Simulation summary

| formula | case | method | remark | ¹⁷O QCC (C_Q) [MHz] | electric-field-gradient (EFG) asymmetry η |
|---|---|---|---|---|---|
| amorphous-phase InGaZnO4 | O atom (bonded to 1 In, 1 Ga and 1 Zn; 2.85 Å from the defect) at an O vacancy holding one H (charge +1; as H on metal; the missing O was bonded to 3 In and 1 Ga; nearest metals In at 2.1 Å, In at 2.2 Å, Ga at 2.3 Å, In at 2.3 Å and Ga at 3.3 Å) | r2SCAN meta-GGA | such values missed their lab check; a learned potential made the glass | 5.78 | 0.29 |